Computed values

When ScY3La2Te6 [C2/m] is calculated with r2SCAN+rVV10, the formation enthalpy is -1.58 eV/atom.
When SrAg [Pnma] is calculated with r²SCAN, the formation enthalpy is -0.29 eV/atom.
When Zn4PdHf [P6/mmm] is calculated with r²SCAN, the formation enthalpy is -0.34 eV/atom.
We ran r²SCAN on IrRh5Ta6 [Immm] and found that its formation enthalpy is -0.53 eV/atom.
We ran r2SCAN+rVV10 on Er2GeI2 [P-3m1] and found that its formation enthalpy is -1.41 eV/atom.
We ran r²SCAN on Pd9Ca2Sr [R-3m] and found that its formation enthalpy is -0.57 eV/atom.
We ran r²SCAN on In3Ca2 [Fdd2] and found that its formation enthalpy is -0.53 eV/atom.
When RhTcYbSi2 [I-4m2] is calculated with r²SCAN, the formation enthalpy is -0.88 eV/atom.
We ran r²SCAN on SnAgCu [F-43m] and found that its formation enthalpy is 0.09 eV/atom.
When NaAc3Co2O9 [P321] is calculated with r2SCAN+U, the formation enthalpy is -2.52 eV/atom.
We ran r²SCAN on Pd4NiTi5 [P4/mmm] and found that its formation enthalpy is -0.50 eV/atom.
When Na2Tl3I3Br2 [I4/mmm] is calculated with r2SCAN+rVV10, the formation enthalpy is -1.05 eV/atom.
When C10H12CdN10O12 [P-1] is calculated with r2SCAN+rVV10, the formation enthalpy is -0.49 eV/atom.
When AgPt3B [C2/m] is calculated with r²SCAN, the formation enthalpy is -0.26 eV/atom.
When Ca2NbWO6 [P21/c] is calculated with r2SCAN+U, the formation enthalpy is -2.94 eV/atom.
When MgNa2Te2 [Ibam] is calculated with r2SCAN+rVV10, the formation enthalpy is -1.07 eV/atom.